| crystal | symmetry | system | functional | result |
|---|---|---|---|---|
| Ga2Pd2TaSc | Pmc21 | - | r2SCAN | density of states within about 0.4 eV of the Fermi energy 0.630 states/eV per atom |
| WZr3Te8 | Imm2 | on the lattice of WMo3Te8 | rev-vdW-DF2 | density of states within about 0.4 eV of the Fermi energy 0.851 states/eV per atom |
| ZrWN2 | P-6 | - | PBEsol | density of states within about 0.4 eV of the Fermi energy 0.164 states/eV per atom |
| GaInTeSe | P2/m | +1.6% uniaxial strain along [001], other dimensions held | r2SCAN | density of states within about 0.4 eV of the Fermi energy 0.344 states/eV per atom; strain energy per atom 1.142 meV/atom; σ (uniaxial, tension positive) 0.902 GPa |